Computed values

Y2OS2 (P21/c)
functional: DFT-r2SCAN
density: 4.43 g/cc
energy above the lowest-energy combination of other phases: 11 meV/atom
crystal binding energy relative to isolated atoms: 6.35 eV atom⁻¹

Na4Ni5O10 (C2/m)
functional: r2SCAN+U
density: 4.68 g/cc
energy above the lowest-energy combination of other phases: 12 meV/atom

CoFe3O6 (cobalt iron oxide) (Cm)
functional: DFT-r2SCAN
density: 4.98 g/cc
energy above the lowest-energy combination of other phases: 62 meV/atom
crystal binding energy relative to isolated atoms: 5.11 eV atom⁻¹

BaSnSiS4 (Ama2)
functional: DFT-PBE
density: 3.54 g/cc
energy above the lowest-energy combination of other phases: 10 meV/atom
crystal binding energy relative to isolated atoms: 4.22 eV atom⁻¹

CeTl intermetallic (P4/mmm)
functional: DFT-r2SCAN
density: 9.62 g/cc
energy above the lowest-energy combination of other phases: -35 meV/atom
crystal binding energy relative to isolated atoms: 3.46 eV atom⁻¹
total DOS at the Fermi energy: 1.04 per eV per atom

chromium orthoniobate (Cmmm)
functional: DFT-r2SCAN
density: 5.34 g/cc
energy above the lowest-energy combination of other phases: 30 meV/atom
crystal binding energy relative to isolated atoms: 6.23 eV atom⁻¹

Ba3SbBr3 (Pm-3m)
functional: r2SCAN+rVV10
density: 4.19 g/cc
energy above the lowest-energy combination of other phases: 69 meV/atom
crystal binding energy relative to isolated atoms: 4.06 eV atom⁻¹

NiAl2O4 (Imma)
functional: DFT-PBE
density: 4.39 g/cc
energy above the lowest-energy combination of other phases: 66 meV/atom
crystal binding energy relative to isolated atoms: 5.74 eV atom⁻¹
lab value: NiAl2O4 (Fd-3m): density = 4.45 g/cm³ (293 K)

K2CoI3F (Cm)
functional: r2SCAN+U
density: 3.11 g/cc
energy above the lowest-energy combination of other phases: 57 meV/atom

SrPt2AuGa2 (Cmmm)
functional: DFT-r2SCAN
density: 11.75 g/cc
energy above the lowest-energy combination of other phases: 51 meV/atom
total DOS at the Fermi energy: 0.38 per eV per atom

Li2CoOS (Pmc21)
functional: DFT-r2SCAN
density: 3.47 g/cc
crystal binding energy relative to isolated atoms: 4.10 eV atom⁻¹

NaCu2S2 (sodium copper sulfide) (I4/mmm)
functional: DFT-r2SCAN
density: 4.09 g/cc
crystal binding energy relative to isolated atoms: 3.55 eV atom⁻¹
total DOS at the Fermi energy: 0.596 per eV per atom

Mg2Ni5ZnB (magnesium nickel zinc boride) (I4/mmm)
functional: DFT-r2SCAN
density: 6.65 g/cc
energy above the lowest-energy combination of other phases: 67 meV/atom
crystal binding energy relative to isolated atoms: 4.02 eV atom⁻¹
total DOS at the Fermi energy: 0.38 per eV per atom

yttrium orthoscandate (Ibca)
functional: DFT-r2SCAN
density: 4.51 g/cc
energy above the lowest-energy combination of other phases: 38 meV/atom
crystal binding energy relative to isolated atoms: 7.16 eV atom⁻¹
lab value: YScO3 (perovskite, Pnma): density = 4.931 g/cm³ (from unit-cell volume)

KAgNi2F6 (potassium silver nickel fluoride) (Pmn21)
functional: r2SCAN+U
density: 5.01 g/cc
energy above the lowest-energy combination of other phases: 9 meV/atom

Ru2VGa (Fm-3m)
functional: DFT-r2SCAN
density: 10.06 g/cc
energy above the lowest-energy combination of other phases: -146 meV/atom
crystal binding energy relative to isolated atoms: 5.58 eV atom⁻¹
total DOS at the Fermi energy: 0.13 per eV per atom

LuRuO4 (Pca21)
functional: DFT-r2SCAN
density: 8.11 g/cc
energy above the lowest-energy combination of other phases: 62 meV/atom
crystal binding energy relative to isolated atoms: 5.88 eV atom⁻¹

FeMoO3 (iron molybdenum oxide) (P-1)
functional: r2SCAN+U
density: 5.85 g/cc
energy above the lowest-energy combination of other phases: 70 meV/atom

La3FeSb6 (Cmme)
functional: DFT-r2SCAN
density: 6.80 g/cc
energy above the lowest-energy combination of other phases: 53 meV/atom
crystal binding energy relative to isolated atoms: 4.05 eV atom⁻¹
total DOS at the Fermi energy: 0.32 per eV per atom

lithium indium disulfide (Pna21)
functional: DFT-PBE
density: 3.29 g/cc
energy above the lowest-energy combination of other phases: -90 meV/atom
crystal binding energy relative to isolated atoms: 3.46 eV atom⁻¹
lab value: density = 3.44 g/cm³ (single crystal, annealed, rose-coloured)

potassium red bronze (KMo3O9)
functional: r2SCAN+rVV10
density: 4.55 g/cc
energy above the lowest-energy combination of other phases: 11 meV/atom
crystal binding energy relative to isolated atoms: 5.62 eV atom⁻¹

BaMnCl5 (barium manganese chloride) (Pmmm)
functional: r2SCAN+U
density: 2.56 g/cc
energy above the lowest-energy combination of other phases: 61 meV/atom

Li2Zn3 intermetallic (P4132)
functional: DFT-r2SCAN
density: 5.10 g/cc
crystal binding energy relative to isolated atoms: 1.65 eV atom⁻¹
total DOS at the Fermi energy: 0.21 per eV per atom

PtAu intermetallic (R3m)
functional: DFT-r2SCAN
density: 19.86 g/cc
energy above the lowest-energy combination of other phases: 17 meV/atom
crystal binding energy relative to isolated atoms: 4.53 eV atom⁻¹
total DOS at the Fermi energy: 0.95 per eV per atom